Crystal & Method & Remark & Surface reaction energy ΔE, each adsorbate in its own cell [eV] \\
\hline
CH$_{3}$C(C)CH$_{2}$* → CH$_{3}$C(C)CH* + H* on Al/Ni-terminated NiAl(110) & RPBE//rev-vdW-DF2 & not checked against measurements & 0.34 \\